Simulation summary

Task: estimate the PBE0-D3(BJ)//ωB97X-D3(BJ) result for the gas-phase dissociative ionization e⁻ + Y(iPr-fmd)3 → Y(iPr-fmd)2 + iPr-fmd⁺ (rearranged) + 2 e⁻ (iPr-fmd: N,N'-diisopropylformamidinato) (remark: not checked against measurements).
Answer: thermodynamic threshold (T = 0 K) 10.81 eV

Q: What does PBE0-D3(BJ)//ωB97X-D3(BJ) give for the gas-phase dissociative ionization e⁻ + Co(iPr-amd)2 → Co(iPr-amd) + iPr-amd⁺ (rearranged) + 2 e⁻ (iPr-amd: N,N'-diisopropylacetamidinato) (remark: not checked against measurements)?
A: The thermodynamic threshold (T = 0 K) is 9.81 eV.

Task: estimate the PBE0-D3(BJ)//ωB97X-D3(BJ) result for the gas-phase dissociative electron attachment e⁻ + La(vinyl)3 → La(vinyl)2 + C2H3⁻ (remark: not checked against measurements).
Answer: thermodynamic threshold (T = 0 K) 2.67 eV

Q: What does PBE0-D3(BJ)//ωB97X-D3(BJ) give for the gas-phase ion-pair formation e⁻ + Ge(NH2)(dmamp) → Ge(dmamp)⁺ + NH2⁻ + e⁻ (dmamp: 1-dimethylamino-2-methyl-2-propoxo) (remark: not checked against measurements)?
A: The thermodynamic threshold (T = 0 K) is 8.03 eV.

Task: estimate the PBE0-D3(BJ)//ωB97X-D3(BJ) result for the gas-phase dissociative ionization e⁻ + SbH2(NHtBu) → SbH2⁺ + NHtBu + 2 e⁻ (remark: not checked against measurements).
Answer: thermodynamic threshold (T = 0 K) 10.98 eV

Q: What does CCSD(T)//ωB97X-D3(BJ) give for the gas-phase dissociative electron attachment e⁻ + GeH3(OtBu) → GeH3 + OtBu⁻ (remark: not checked against measurements)?
A: The thermodynamic threshold (T = 0 K) is 1.95 eV.

Task: estimate the B2GP-PLYP-D3(BJ)//ωB97X-D3(BJ) result for the gas-phase ion-pair formation e⁻ + CoCp(CO)(thf) → CoCp(CO)⁻ + THF⁺ + e⁻ (thf: tetrahydrofuran) (remark: not checked against measurements; a ground state's spin is unsure; spin-contaminated).
Answer: thermodynamic threshold (T = 0 K) 8.79 eV

Q: What does PBE0-D3(BJ)//ωB97X-D3(BJ) give for the gas-phase ion-pair formation e⁻ + MgCp(SiMe3) → MgCp⁻ + SiMe3⁺ + e⁻ (remark: not checked against measurements)?
A: The thermodynamic threshold (T = 0 K) is 7.69 eV.

Task: estimate the CCSD(T)//ωB97X-D3(BJ) result for the gas-phase dissociative ionization e⁻ + PhNMe2 → C8H10N (SMILES [CH2]N(C)c1ccccc1) + H⁺ + 2 e⁻ (parent molecule: N,N-dimethylaniline).
Answer: thermodynamic threshold (T = 0 K) 17.43 eV

Q: What does PBE0-D3(BJ)//ωB97X-D3(BJ) give for the gas-phase dissociative electron attachment e⁻ + Mg(EtCp)(NH2) → Mg(NH2) + EtCp⁻ (remark: not checked against measurements)?
A: The thermodynamic threshold (T = 0 K) is 1.75 eV.

Task: estimate the r2SCAN-D4//ωB97X-D3(BJ) result for the gas-phase dissociative electron attachment e⁻ + Co(CO)(NO)(thf) → Co(CO)(thf) + NO⁻ (thf: tetrahydrofuran) (remark: not checked against measurements).
Answer: thermodynamic threshold (T = 0 K) 2.05 eV

Q: What does ωB97M-V//ωB97X-D3(BJ) give for the gas-phase dissociative ionization e⁻ + Cu(nacnac)(CNMe) → Cu(CNMe) + nacnac⁺ (rearranged) + 2 e⁻ (CNMe: methyl isocyanide, nacnac: N,N'-dimethyl-2,4-pentanediiminato) (remark: not checked against measurements)?
A: The thermodynamic threshold (T = 0 K) is 8.61 eV.